According to r2SCAN, neutral interstitial neon in C$_{4}$Hf$_{4}$Nb (No. 87) (36-atom supercell) has a largest shift of a host atom of 0.461 Å.
According to r2SCAN, a neutral missing gold atom (2-fold site) in AuOScSe (No. 4) (32-atom simulation cell, with respect to the elemental phases) has a defect formation energy of 0.78 eV.
According to HSE06, neutral ruthenium on the tungsten site in RuTa$_{2}$W (No. 225) (32-atom simulation cell, with respect to the elemental phases) (remark: doubtful: it includes the strain energy of another functional's geometry) has a defect formation energy of -0.71 eV.
According to r2SCAN, neutral cobalt on the silicon site (site 4 of 4) in Co$_{3}$NiSi$_{8}$ (No. 12) (36-atom supercell) has a density of states within about 0.4 eV of the Fermi level of 0.297 states/eV per atom and a spin polarisation near the Fermi level of -1.57 %.
At the r2SCAN level, the MgO$_{4}$Ru (001) surface (No. 13) (12.6 Å thick film) shows a mean distance to the nearest neighbour of 1.854 Å, a distance between the film's outermost nuclei of 11.81 Å and a shortest distance between two atoms of 1.744 Å.
According to r2SCAN+rVV10, a neutral Mo vacancy in MoCuAl2 (Cmmm) (32-atom cell) has a density of states within about 0.4 eV of the Fermi level of 0.338 states/eV per atom.
At the vdW-DF-cx level, GeNb$_{2}$Ni$_{2}$Si (No. 26) (remark: doubtful: it includes the strain energy of another functional's geometry) shows an energy of formation of -0.64 eV per atom.
According to HSE06, the AsIrTe (010) surface (No. 29) (18.5 Å thick film) has a calculated smallest direct gap of 1.279 eV.
According to PBEsol+DMFT, an ultrathin sheet of RuSe$_{2}$ (No. 12) (number of layers: 1) has a largest lasting moment of a d shell in the paramagnet of 0.000 μB and a largest instantaneous moment of a d shell of 1.486 μB.
According to PBEsol, a substitutional zinc impurity at the gallium site in Al$_{3}$As$_{3}$GaP (No. 25) (substituted fraction x = 1/4) (remark: doubtful) has a substitution energy of 0.88 eV.
At the PBEsol level, the AgLaO (100) surface (No. 129) (10.0 Å thick film) shows a work function of 2.44 eV.
According to HSE06, MnS$_{2}$Se$_{4}$Ti$_{2}$ (No. 12) (remark: doubtful: it includes the strain energy of another functional's geometry) has an energy of formation of -1.06 eV per atom.
According to PET-OMat-S (machine-learned potential), Ta$_{3}$Te$_{4}$ (No. 176) has a shear modulus (Hill average) of 33.22 GPa, a Young's modulus (Hill average) of 84.42 GPa, an elastic constant C11 of 85.66 GPa, an elastic constant C12 of 34.98 GPa, an elastic constant C13 of 51.43 GPa and an elastic constant C33 of 123.1 GPa.
At the PBEsol level, the CS$_{5}$Y$_{5}$ (100) surface (No. 12) (11.5 Å thick film) shows a surface energy of 1.38 J/m².
At the rVV10 level, an ultrathin sheet of FeO$_{6}$Pd$_{2}$ (No. 162) (2-layer) shows a largest spin moment on one atom of 1.668 μB.
At the r2SCAN level, the GaRh$_{2}$V (110) surface (No. 123) (3.9 Å thick film) shows a mean distance to the nearest neighbour of 2.478 Å, a distance between the film's outermost nuclei of 2.267 Å and a shortest distance between two atoms of 2.432 Å.